DFT results

LuTi2Mn3 (P4/mmm) | r2SCAN (remark: doubtful) | formation energy from the elements -0.10 eV/atom
trigonal Hg3SSe2 (P31m) | PBEsol | volume per atom 27.6 Å^3/atom
trigonal ZnGa2GeO6 (P-3m1) | LDA | volume per atom 10.7 Å^3/atom
monoclinic Rb2KInBr4 (P2/m), uniaxial [001] strain of +2% | sX-LDA | calculated minimum direct band gap 3.530 eV